Simulation summary

When Li<sub>3</sub>ScTiV<sub>3</sub>Co<sub>5</sub>Ge<sub>5</sub> (Cm, No. 8) is calculated with HSE06, the calculated E<sub>g</sub> is 1.37 eV.

When CaV<sub>4</sub>O<sub>9</sub> (P4/n, No. 85) (temperature: 300) is calculated with Boltzmann equation in r2SCAN+U (remark: without scattering by spins), the directionally averaged κ<sub>L</sub> at 300 K (BTE, r2SCAN+U) is 8.37 W m⁻¹ K⁻¹, the lowest directional κ<sub>L</sub> at 300 K (r²SCAN+U) is 4.41 W m⁻¹ K⁻¹ and the κ<sub>lat</sub> anisotropy (most conductive over least conductive direction) at T = 300 K calculated with r2SCAN+U is 2.3.